δ-gallium selenide, freestanding sheet, 2-layer-thick film
functional: PBEsol+D3(BJ)
cleavage energy: 0.48 J/m2

MoSTe [P-3m1], freestanding sheet, 2-layer-thick film
functional: LDA (VWN)
calculated band gap: 0.88 eV

Ni2AsBi [P-6m2], substitutional In impurity at the Bi site (InBi), 1 out of 8
functional: PBE
remark: doubtful: it includes the strain energy of another functional's geometry
substitution energy: -0.49 eV

SiGe11 [P3m1], substitutional Tl impurity at the Si site (TlSi), 1 out of 4
functional: HSE06
remark: doubtful
net spin moment of the cell: 0.001 μB
largest spin moment on one atom: 0.000 μB

rock-salt CsCl [Fm-3m], (001) surface, 6.9 Å film
functional: PBEsol
surface energy: 0.09 J/m2

InSbNi2O6 [R3], neutral Sb antisite on the Ni site (SbNi) (site 2 of 2), calculated in a cell of 40 atoms
functional: PBE
remark: not the ground state
calculated widest gap near the Fermi level: 0.583 eV
calculated gap between filled and empty levels: 0.000 eV

PtAsF [P3m1], freestanding sheet, 5-layer-thick film
functional: rev-vdW-DF2
mean distance to the nearest neighbour: 2.387 Å
height between the outermost atoms: 22.19 Å
mean spacing of the layers: 4.897 Å

alpha-ZrSi [Pnma]
functional: PBE
formation energy: -0.94 eV/atom
expt.: formation enthalpy = -35.3 kcal/mol (B27, 298 K)